First-principles data

gas-phase reaction PH2(OiPr) → PH2 + OiPr | PBE0-D3(BJ) | P-L bond length in the reactant (L = leaving ligand, bound through O) 1.631 Å | total bond order to the leaving ligand (Wiberg-Mayer analysis) 0.87 | relaxed bond force constant k_relaxed for the bond that dissociates 443 N/m | Σq_Bader over the atoms of the leaving ligand, reactant state -0.76 e | electronic dissociation energy to unrelaxed fragments 342 kJ/mol